DFT results

## Al6TaW [Cmmm, #65]
PET-OMAD-S (machine-learned potential) results
energy of mixing from TaAl3 and WAl3 in the I4/mmm structure: -4.516 meV/atom